Calculated properties

InGaZnO4 (R3m) with Sn on 11.1% of the In sites (1.4×10²¹ cm⁻³), crystal with Ga and Zn in separate layers, periodic array of neutral dopants, at the undoped r2SCAN lattice, no spin-orbit coupling by HSE06 on r²SCAN geometries (remark: this method missed its lab check) → calculated change in the band gap on doping (between the host-like band edges) -0.271 eV
SiGe:Al (F-43m, N_Al = 3.7×10²⁰ cm⁻³, 1.56% of Si sites), ordered alloy, neutral dopants in a periodic supercell, undoped r2SCAN lattice parameters, without SOC by LAK on r²SCAN geometries (remark: the same calculation in HSE06 missed its lab check) → calculated change in the band gap on doping (between the host-like band edges) -0.041 eV
crystalline InGaZnO4 (R3m) at a substitutional Tl doping level of 1.4×10²¹/cm³ (Ga-site fraction 11.1%), crystalline, separate Ga and Zn layers, periodic dopants (q = 0), undoped r2SCAN cell, w/o SOC by TASK on r²SCAN geometries (remark: the same calculation in HSE06 missed its lab check) → calculated change in the band gap on doping (between the host-like band edges) -0.321 eV
V-doped 2H-WSe2 (P63/mmc) with 3.12% of W sites substituted (5.0×10²⁰ cm⁻³), bulk layered structure, periodically repeated neutral impurities, r2SCAN+rVV10 lattice of the pure host, spin-orbit coupling not included by r²SCAN on r²SCAN+rVV10 geometries (remark: the same calculation in HSE06 missed its lab check) → calculated change in the band gap on doping (between the host-like band edges) -0.040 eV
InGaZnO4 (R3m) with [Hf_Zn] = 7.7×10²⁰ cm⁻³ (6.25% of all Zn sites), crystalline, separate Ga and Zn layers, periodic dopants (q = 0), undoped r2SCAN cell, w/o SOC by LAK on r²SCAN geometries (remark: the same calculation in HSE06 missed its lab check) → calculated change in the band gap on doping (between the host-like band edges) 0.048 eV
Y-doped β-Ga2O3 (C2/m, 4.17% of Ga sites substituted, 1.6×10²¹ cm⁻³), charge-neutral periodic doping, site bonded to 6 oxygen atoms, cell fixed to the undoped r2SCAN lattice, dopant site symmetry m, no spin-orbit interaction by LAK on r²SCAN geometries (remark: the same calculation in HSE06 missed its lab check) → calculated change in the band gap on doping (between the host-like band edges) 0.170 eV
SiGe:N (F-43m, N_N = 8.7×10²⁰ cm⁻³, 3.7% of Ge sites), long-range-ordered alloy, periodic impurities in the neutral charge state, lattice vectors from r2SCAN before doping, defect point group 3m, SOC off by DFT-r2SCAN (remark: not checked against measurements; another form is close in energy, and other methods may prefer it; other states lie between the host-like edges) → calculated change in the band gap on doping (between the host-like band edges) -0.016 eV
boron-doped silicon (Fd-3m) with a substitutional dopant concentration of 3.9×10²⁰ cm⁻³ (0.781 at.%), periodically repeated neutral dopants, lattice constants fixed at the undoped r2SCAN values, no SOC by LAK on r²SCAN geometries (remark: the same calculation in HSE06 missed its lab check) → calculated change in the band gap on doping (between the host-like band edges) -0.011 eV
GaAs:Ge (F-43m, N_Ge = 8.1×10²⁰ cm⁻³, 3.7% of As sites), periodically repeated neutral dopants, lattice constants fixed at the undoped r2SCAN values, no SOC by LAK on r²SCAN geometries (remark: the same calculation in HSE06 missed its lab check) → calculated change in the band gap on doping (between the host-like band edges) -0.106 eV
SiGe:Al (F-43m, N_Al = 8.7×10²⁰ cm⁻³, 3.7% of Ge sites), ordered alloy, neutral dopants in a periodic supercell, undoped r2SCAN lattice parameters, without SOC by LAK on r²SCAN geometries (remark: the same calculation in HSE06 missed its lab check) → calculated change in the band gap on doping (between the host-like band edges) -0.065 eV
bismuth-doped silicon (Fd-3m) with a substitutional dopant concentration of 3.9×10²⁰ cm⁻³ (0.781 at.%), periodically repeated neutral dopants, lattice constants fixed at the undoped r2SCAN values, no SOC by DFT-r2SCAN (remark: the same calculation in HSE06 missed its lab check) → calculated change in the band gap on doping (between the host-like band edges) -0.031 eV
crystalline InGaZnO4 (R3m) at a substitutional Nb doping level of 1.4×10²¹/cm³ (Ga-site fraction 11.1%), gallium and zinc occupying different crystal layers, neutral dopant superlattice, r2SCAN cell parameters of the undoped host, site symmetry m (C_s), SOC excluded by HSE06 on r²SCAN geometries (remark: this method missed its lab check; another form is close in energy, and other methods may prefer it) → calculated change in the band gap on doping (between the host-like band edges) -0.026 eV